| Formula | Space group | Theory | Relative energy of the lowest competing CSP structure (this crystal = 0, both MLIP-relaxed) [meV/atom] |
|---|---|---|---|
| SiB2O5 | C2 | a learned potential | 1 |
| orthorhombic Cd2K | Imma, #74 | a learned potential | -16 |
| CsCd2 | Cmcm | a learned potential | 0.0 |
| Ba2SrSi | Pnma | a learned potential | -13 |
| tetragonal CdMgLi | I4mm, #107 | a learned potential | -20 |